r2SCAN meta-GGA run on amorphous In-Zn oxide (In:Zn = 2:1), In atom (bonded to 6 O; 3.80 Å from the defect) at an O vacancy holding two H (charge +2; as one H on metal and a hydroxyl; the missing O was bonded to 4 In; nearest metals In at 1.9 Å, In at 2.0 Å, In at 2.4 Å, In at 2.6 Å and In at 3.3 Å) (remark: such values missed their lab check, which had only other elements; a learned potential made the glass; includes a lasting rearrangement of the glass; the sign means little, as η is near 1) finished: C_Q(¹¹⁵In) = 197 MHz, electric field gradient asymmetry parameter = 0.93
r2SCAN meta-GGA run on a-InGaO (In:Ga = 2:1), In atom (bonded to 6 O at 2.04 to 2.53 Å), defect-free, quenched sample 6 (remark: such values missed their lab check, which had only other elements; a learned potential made the glass) finished: C_Q(¹¹⁵In) = 435 MHz, electric field gradient asymmetry parameter = 0.13
HSE06 on r²SCAN geometries run on amorphous In-Ga oxide (In:Ga = 1:5), In atom (bonded to 5 O; to 6 O without the defect; 3.14 Å from the defect) at an O vacancy holding two H (charge 0; as two H on metals; the missing O was bonded to 3 Ga; nearest metals Ga at 1.9 Å, Ga at 1.9 Å, Ga at 2.1 Å, Ga at 3.1 Å and Ga at 3.6 Å) (remark: such values missed their lab check, which had only other elements; a learned potential made the glass) finished: C_Q(¹¹⁵In) = -292 MHz
LAK on r²SCAN geometries run on amorphous oxide with a metal composition of In:Ga:Zn = 3:2:1, In atom (bonded to 5 O; 2.83 Å from the defect) at interstitial H (charge +1; as a hydroxyl; nearest metals Ga at 2.5 Å, In at 2.6 Å, In at 2.8 Å, In at 3.1 Å and In at 3.3 Å) (remark: such values missed their lab check, which had only other elements; a learned potential made the glass) finished: C_Q(¹¹⁵In) = 109 MHz
r2SCAN meta-GGA run on amorphous oxide with a metal composition of In:Ga:Zn = 1:2:1, In atom (bonded to 4 O; to 6 O without the defect; 3.22 Å from the defect) at interstitial H (charge -1; as H on metal; nearest metals Zn at 1.6 Å, Ga at 1.8 Å, Ga at 2.6 Å, Ga at 3.2 Å and In at 3.2 Å) (remark: such values missed their lab check, which had only other elements; a learned potential made the glass; usually not the lowest form at this charge; includes a lasting rearrangement of the glass) finished: C_Q(¹¹⁵In) = 198 MHz, electric field gradient asymmetry parameter = 0.31
HSE06 on r²SCAN geometries run on amorphous oxide with a metal composition of In:Ga:Zn = 1:3:6, In atom (bonded to 5 O at 2.12 to 2.23 Å), defect-free, quenched sample 6 (remark: such values missed their lab check, which had only other elements; a learned potential made the glass) finished: C_Q(¹¹⁵In) = 202 MHz
HSE06 on r²SCAN geometries run on amorphous oxide with a metal composition of In:Ga:Zn = 3:1:1, In atom (bonded to 3 O and 2 H; to 5 O without the defect; 1.85 Å from the defect) at an O vacancy holding two H (charge 0; as two H on metals; the missing O was bonded to 2 In and 1 Ga; nearest metals In at 1.8 Å, Ga at 2.0 Å, In at 2.9 Å, Zn at 3.1 Å and In at 3.3 Å) (remark: such values missed their lab check, which had only other elements; a learned potential made the glass; includes a lasting rearrangement of the glass) finished: C_Q(¹¹⁵In) = 395 MHz
HSE06 on r²SCAN geometries run on a-InZnO (In:Zn = 5:1), In atom (bonded to 5 O at 2.05 to 2.28 Å), defect-free, quenched sample 5 (remark: such values missed their lab check, which had only other elements; a learned potential made the glass) finished: C_Q(¹¹⁵In) = -328 MHz
r2SCAN meta-GGA run on amorphous-phase In2O3, In atom (bonded to 4 O; to 5 O without the defect; 3.34 Å from the defect) at two interstitial H from a split H2 (charge 0; as one H on metal and a hydroxyl; the metals nearest to either H are In at 1.7 Å, In at 2.7 Å, In at 2.8 Å, In at 2.9 Å and In at 3.2 Å) (remark: such values missed their lab check, which had only other elements; a learned potential made the glass; includes a lasting rearrangement of the glass) finished: C_Q(¹¹⁵In) = 293 MHz, electric field gradient asymmetry parameter = 0.81
HSE06 on r²SCAN geometries run on amorphous oxide with a metal composition of In:Ga:Zn = 10:1:1, In atom (bonded to 5 O at 2.02 to 2.17 Å), defect-free, quenched sample 5 (remark: such values missed their lab check, which had only other elements; a learned potential made the glass) finished: C_Q(¹¹⁵In) = -265 MHz
r2SCAN meta-GGA run on amorphous oxide with a metal composition of In:Ga:Zn = 4:1:1, In atom (bonded to 5 O; 3.10 Å from the defect) at interstitial H (charge -1; as a hydroxyl; nearest metals Zn at 2.4 Å, In at 2.7 Å, In at 3.1 Å, Ga at 3.1 Å and Ga at 3.2 Å) (remark: such values missed their lab check, which had only other elements; a learned potential made the glass; it may ionize in a larger cell; metals trap two of the electrons, and in HSE06 such forms are almost never as stable as charge +1; includes a lasting rearrangement of the glass) finished: C_Q(¹¹⁵In) = -85 MHz, electric field gradient asymmetry parameter = 0.62
LAK on r²SCAN geometries run on a-InGaO (In:Ga = 1:2), In atom (bonded to 5 O; 3.90 Å from the defect) at an O vacancy (charge +2; the missing O was bonded to 1 In and 3 Ga; nearest metals Ga at 1.8 Å, Ga at 2.3 Å, In at 2.8 Å, Ga at 3.2 Å and Ga at 3.5 Å) (remark: such values missed their lab check, which had only other elements; a learned potential made the glass; the sign means little, as η is near 1) finished: C_Q(¹¹⁵In) = -170 MHz